First-principles data

[r²SCAN with spin–orbit coupling] YScO2Te (No. 11): thermopower S (undoped, best-conducting direction, 900 K) = 646 μV K⁻¹, Seebeck coefficient α without doping (second most conductive axis, T = 900 K) = -484 μV K⁻¹, zero-doping Seebeck coefficient at 900 K in the third most conductive principal direction = -646 μV K⁻¹